Calculated properties

| compound | case | theory | remark | result |
|---|---|---|---|---|
| Mg on Al's site near the interface of amorphous Al2O3 on amorphous InGaZnO4 | 0.5 Å into the amorphous Al2O3 from interface 2, at a site bonded to 4 O | r2SCAN meta-GGA | one site in one model; a metastable level in HSE06; the glass itself may hold the carrier; not converged with the cell's size; the same calculation in HSE06 missed its lab check | thermodynamic transition level ε(0/-1) relative to the valence band maximum of amorphous InGaZnO4 0.46 eV |
| C on O's site with added H near the interface of amorphous SiO2 on amorphous InGaZnO4 (model 2) | 3.4 Å into the amorphous InGaZnO4 from interface 2 | TASK | one site in one model; a metastable level in HSE06; the glass itself may hold the carrier; the passivant doesn't stay bonded at the defect; includes a wider rearrangement of the stack; an unsure charge correction; its depth differs with its charge; the same calculation in HSE06 missed its lab check | thermodynamic transition level ε(+7/+5) relative to the valence band maximum of amorphous InGaZnO4 1.65 eV; thermodynamic transition level ε(+5/+3) relative to the valence band maximum of amorphous InGaZnO4 1.79 eV |
| Zn_Hf defect near the interface between amorphous HfO2 and the amorphous InGaZnO4 beneath it | a-HfO2 side, 1.3 Å from interface 2, site with 6 O nearest neighbors | HISS | one site in one model; a metastable level in HSE06; the same calculation in HSE06 missed its lab check | thermodynamic transition level ε(-1/-2) relative to the valence band maximum of amorphous InGaZnO4 2.41 eV |